First-principles data

KScSn2O6 [Pmm2, No. 25], under biaxial strain of +1.5% in the (010) plane by DFT (PBE) => strain energy Es 3.297 meV atom⁻¹, average in-plane stress (tensile positive) 2.709 GPa
silica [I41/amd, No. 141], under biaxial strain of +1.5% in the (100) plane by revPBE => strain energy Es 5.328 meV atom⁻¹, average in-plane stress (tensile positive) 6.325 GPa
YLuO3 [P3m1, No. 156], -3% biaxial strain in (0001), no Poisson relaxation by r2SCAN meta-GGA (remark: doubtful) => strain energy Es 35.76 meV atom⁻¹
PdPtSe2S2, sheet, +1.5% uniaxial strain along the shortest lattice vector by DFT (PBE) => strain energy Es 1.669 meV atom⁻¹, uniaxial stress as force per unit width (positive for tension) 0.770 N/m